AgPbAsS3 (space group P21/c), Ge on As's site; HSE06; (−1/+1) transition level above the valence band: 0.67 eV; (−1/+1) transition level below the conduction band: 1.41 eV